Calculated properties

According to TASK, Li3CdGeP3 (space group Cc) has a calculated band gap of 1.84 eV.